Calculated properties

Crystal  Symmetry  System  Theory  Remark  Result
splitting of Hf(NH2)Cl3* into HfCl3* + NH2* on the mixed hafnium/nitrogen-terminated HfN(100) surface  -  -  r2SCAN+rVV10//rev-vdW-DF2  this method puts whole depositions too far uphill; the program warned about an electronic state  ΔE_rxn (species adsorbed separately) 1.31 eV
clean molybdenum (110) versus OH-terminated amorphous TiO2 (4.1 OH/nm²)  -  initial uptake of MoCl5 after the inhibitor butanal (100 Pa; a layer with a one-molecule gap in each cell wherever it stays), P_prec = 10 Pa  transition-state theory on r2SCAN+rVV10 (no better than guessing on published processes)  this method missed its lab check on sticking probabilities; first steps on ideal surfaces, not a film's selectivity; one patch of a glass that a learned potential made; this approach missed its lab check on selectivity; uptake on Mo(110) is rough; uptake on TiO2 is rough  log10 of the Mo(110)/TiO2 uptake rate ratio at 250 °C 0.0; log10 of the Mo(110)/TiO2 uptake rate ratio at 400 °C 0.0
aqueous cleavage of the B-N bond of B(NH2)(OH)-NHB(NH2)2 (a cluster model of boron nitride) by HF with H3O⁺  -  3 extra explicit H2O, [preassociated etchant] = 1 M, associative mechanism  r2SCAN-D4/SMD//B3LYP-D4  this method missed its lab check; probably overstates the barrier, as another protonated group would leave first; rough, as its top isn't a saddle  effective activation Gibbs energy at 25 °C (maximum rise above the lowest preceding minimum, reactants included) 63.8 kJ mol⁻¹; log10 of the per-bond transition state theory rate in s⁻¹ at 25 °C with 1 M preformed etchant complex 1.6
Al-doped, O-deficient Pca2_1 ZrO2 with Al on 6.25% of cation sites and O vacancies on 1.56% (charge-compensating) plus 1.56% (uncompensated) of the O sites  -  fully relaxed, one Zr30Al2O62 SQS, uniform switching through the tetragonal P4_2/nmc structure  r2SCAN+rVV10  not checked against measurements  ferroelectric polarization P_s along c, half of the total reversal 2P_s 48.5 μC cm⁻²
zinc blende GaN co-doped with 16.7% Ca and 8.33% Ta on the cation sites  -  zero pressure, one Ga36Ca8Ta4N48 SQS  r2SCAN  not checked against measurements  lattice constant a 4.651 Å
Br⁺ fragment ion production via e⁻ + AlCl2Br → AlCl2 + Br⁺ + 2e⁻ in the gas phase  -  -  r2SCAN-D4//ωB97X-D3(BJ)  not checked against measurements  0 K thermochemical threshold energy 16.00 eV
interstitial O in amorphous InGaZnO4 (cooling rate of 270 × 10¹² K/s)  -  at a site where it rests at charge 0 as a peroxide ion, with O bonded to In at 2.16 Å, In at 2.19 Å, Zn at 2.37 Å, and O bonded to Zn at 1.96 Å, Zn at 2.06 Å  r2SCAN  a learned potential made the glass; not checked against measurements, and a related check on crystals missed; a single hole may be bound too weakly; one site in one model; a lower form of another sort isn't counted  transition level ε(0/−1) measured down from the CBM 0.57 eV; transition level ε(−1/−2) measured down from the CBM 0.95 eV; transition level ε(0/−1) measured from the VBM 0.84 eV; transition level ε(−1/−2) measured from the VBM 0.46 eV
P_Si in RhSi(011) (MnP type, Si termination, depth 2.6 Å)  -  lattice constants ordered b < a < c  rev-vdW-DF2  -  perpendicular height of phosphorus measured from the outermost atoms of the clean surface -2.56 Å; off-site displacement of P 0.03 Å; d_min(P–Rh) 2.31 Å; d_min(P–Si) 2.69 Å; atoms-in-molecules (AIM) charge of phosphorus 0.08 e; maximum host-atom displacement 0.08 Å
Ce-on-Hf substitutional defect at a head-to-tail 90° domain wall parallel to (011) in polar o-phase (Pca21) HfO2  -  b↔c twin, twin operation (a,c,b), charge state 0, defect at (0, 0, 0) in the nonpolar parent cell, wall area 74 Å² per defect, O atoms remain in their cation tetrahedra during wall motion  PBEsol on r2SCAN+rVV10 geometries  not checked against measurements; the wall slides freely from some places  E_a for domain-wall motion past the defect (overall, easy direction) 0.172 eV; overall barrier to wall passage through the defect, higher-barrier direction 0.242 eV
electron-impact cracking of HfF4 gas to HfF3⁺ + F + 2e⁻  -  -  ωB97M-V//ωB97X-D3(BJ)  not checked against measurements  0 K thermochemical threshold energy 14.93 eV
single Ca atom on unsupported graphene with a 5-7-7-5 Stone-Wales defect  -  -  r2SCAN+rVV10  not checked against measurements  through-sheet diffusion barrier from where the atom lands 8.07 eV
monoclinic hafnium oxide  -  Y-vacancy pair (Y_Hf–V_O), charge 0, spin 1/2, on the O site with 3 Hf at a mean 2.08 Å, about C1 symmetry, nucleus: Hf with 6 O at 2.03 to 2.22 Å, with the most spin  r2SCAN on HSE06 geometries  -  N↑ − N↓ in the atom's Voronoi cell 0.292 electrons
reaction GaH(AsH3)(g) + e⁻ → GaH⁺(g) + AsH3(g) + 2e⁻  -  -  r2SCAN-D4//ωB97X-D3(BJ)  not checked against measurements  0 K thermochemical threshold energy 8.59 eV
amorphous indium gallium zinc oxide with an atomic ratio of In:Ga:Zn = 2:1:3  -  O atom (bonded to 3 In; to 3 In and 1 Zn without the defect; 3.37 Å from the defect) at an O vacancy holding one H (charge -1; as H on metal; the missing O was bonded to 1 In, 2 Ga and 1 Zn; nearest metals Ga at 1.3 Å, In at 1.7 Å, Zn at 2.7 Å, Ga at 3.1 Å and Zn at 3.3 Å)  r2SCAN  such values missed their lab check; a learned potential made the glass; metals trap two of the electrons, and in HSE06 such forms are almost never as stable as charge +1  ¹⁷O quadrupole coupling constant (C_Q) 3.33 MHz; quadrupolar asymmetry 0.11
tricarbonyl(2,3-dimethylbutadiene)ruthenium adsorbed on amorphous Si2N2O with 1.7 NH2, 3.4 OH and 3.4 NH per nm²  -  molecular adsorbate, areal density 0.85 nm⁻²  HSE06-D3//r2SCAN+rVV10  not checked against measurements; one small patch, and a learned potential made the glass; the surface is metastable, as it has a lower form  E_ad (negative values indicate attraction to the surface) -0.88 eV
reaction MnI(CO)3(g) + e⁻ → MnI(CO)2⁺(g) + CO(g) + 2e⁻  -  -  B2GP-PLYP-D3(BJ)//ωB97X-D3(BJ)  not checked against measurements; a ground state's spin is unsure  0 K thermochemical threshold energy 8.40 eV
iridium  Fm-3m  free-standing (100) slab, 1.35 nm thick,, 7 monolayers, 300 K, transport along [001]  r2SCAN  not checked against measurements  ballistic-limit G/W 30.5 G₀/nm; specific ballistic conductance G_b/A 1.75 ×10¹⁵ S/m²; bulk-normalized ballistic conductance per area 0.867; conductivity ratio σ/σ_bulk assuming equal, constant relaxation times 0.686
dissociation of adsorbed CH3N into CH3* and N* on Si-terminated CoSi2(111)  -  -  rev-vdW-DF2  this method missed its lab check; the surface itself rearranges  transition-state energy relative to the adsorbed reactant 2.25 eV
non-crystalline Ga-Zn oxide of metal composition Ga:Zn = 1:1  -  O atom (neighbours Ga at 1.83 Å (which has 4 O), Ga at 1.85 Å (4 O), Zn at 1.99 Å (4 O); 2.5 Å from the defect) at interstitial H (charge -1; as H on metal; nearest metals Zn at 1.6 Å, Zn at 1.9 Å, Ga at 2.2 Å, Ga at 3.0 Å and Ga at 3.1 Å)  HSE06 on r2SCAN geometries  such values missed their lab check; a learned potential made the glass; usually not the lowest form at this charge  ¹⁷O quadrupole coupling constant (C_Q) 5.45 MHz; quadrupolar asymmetry 0.61
monoclinic (P21/c) Hf0.5Zr0.5O2 with Ga on 12.5% of the cation sites and compensating vacancies on 3.12% of the O sites  -  clamped to the polar phase's (111) plane at +2% biaxial strain, in its own lowest orientation, one quasi-random Hf14Zr14Ga4O62 cell  r2SCAN+rVV10  not checked against measurements  orientationally averaged static dielectric constant, clamped cell 19.4; static permittivity normal to the film at fixed strain, with its long axis at about 55° to the film's normal, its twofold axis at about 55° to the film's normal and the normal within its obtuse angle 20.0; mean optical dielectric constant 4.75; minimum principal static dielectric constant (clamped, constant strain) 17.5; ε_2^S (static, ε_1^S ≤ ε_2^S ≤ ε_3^S, principal values) 20.1; maximum principal value of the clamped static dielectric tensor (constant strain) 20.5
bare W(100)  -  one impact of a neutral 25 eV He atom, incident along the normal, on a line that passes 1.87 Å from W at the top and 0.60 Å from W 1.5 Å below the top, slab at 0 K, at the moment of the greatest force on the projectile  r2SCAN+rVV10 on r2SCAN geometries  not checked against measurements; one trajectory, not a mean  relative potential energy (reference: substrate at rest, projectile far from the surface) 17.50 eV
hcp cobalt  -  migration of the Zn_Co–V_Co pair, path: the lowest for long-range travel within one plane  RPBE  a rival form or path lies close; this method missed its lab check  ΔV_m (> 0 if the migration barrier rises under compression) 1.7 Å3; biaxial strain sensitivity of the activation energy for migration, (001) plane, tension positive -56 meV/%; lowest (signed) strain coefficient of the migration energy among orientations, under uniaxial tension along [100] -44 meV/%; highest change in migration barrier per unit tensile strain over all orientations, uniaxial stress along [100] 35 meV/%
amorphous indium gallium zinc oxide with an atomic ratio of In:Ga:Zn = 3:2:1  -  Ga atom (neighbours O at 1.84, 1.84 and 1.86 Å; nearest metal In at 2.87 Å; 1.82 Å from the defect) with the most spin in its sphere at an O vacancy (charge +1; the missing O was bonded to 3 In and 1 Ga; nearest metals Ga at 1.8 Å, In at 2.3 Å, In at 2.6 Å, In at 2.7 Å and In at 3.7 Å)  r2SCAN  a learned potential made the glass; this form is never the stable one in HSE06  s-like net spin within the atom's PAW radius 0.095 electrons; atomic p spin population (PAW sphere) 0.097 electrons; n_d↑ − n_d↓ in the atom's PAW sphere 0.004 electrons
gallium nitride  -  interstitial Ru (Ru_i), total spin moment of 0 μB in the +2 charge state and 1 μB in the +1 charge state  DD-r2SCAN  one charge is never the lowest (negative U); such barriers missed their lab check, and real ones can be far lower  Marcus barrier for conduction-band electron capture by the +2 charge state 0.00 eV; classical barrier for hole capture at charge state +1 (configuration-coordinate diagram) 0.98 eV; hole capture barrier from Marcus theory (initial charge state +1) 0.92 eV